Simulation summary

| compound | symmetry | case | functional | remark | result |
|---|---|---|---|---|---|
| Pt₂NiAl₃ intermetallic | No. 160 | - | r²SCAN | - | cell length a 4.047 Å; c-axis lattice parameter 20.87 Å |
| BiLa₂O₈Sb | No. 5 | - | PBEsol+D3(BJ) | doubtful: it includes the strain energy of another functional's geometry | ΔE_mix vs. C2/c LaBiO₄ and C2/c LaSbO₄ 5.376 meV atom⁻¹ |
| V8Ga2C3N3 | P-3m1 | - | optB88-vdW | - | density of states N(E) averaged over approximately E_F ± 0.4 eV 0.645 states/eV per atom |
| WPtAu intermetallic | No. 129 | - | BLYP | - | density of states N(E) averaged over approximately E_F ± 0.2 eV 0.428 states/eV per atom |
| L12 Ag₃In | - | point defect Rh(Ag), 1 in 24 | PET-OMat-S (machine-learned potential) | - | substitutional energy -0.17 eV |
| GeLa₃S₂ | No. 71 | (010)-oriented surface, 8.9 Å film | HSE | - | electron work function 2.69 eV |
| VCr5 | Cmmm | - | MACE-MPA-0 (machine-learned potential) | - | Hill-averaged shear modulus G_H 117.8 GPa; modulus of elasticity (Hill average) 303.0 GPa; isotropic Poisson ratio (VRH) 0.286; longitudinal wave speed c_L in a polycrystal 7.419 km/s; polycrystalline transverse sound velocity 4.061 km/s; θ_D^el 588.1 K |
| AgAu7Sn8Sb8 | P1 | - | GGA-PBEsol | - | heat of formation -0.14 eV per atom |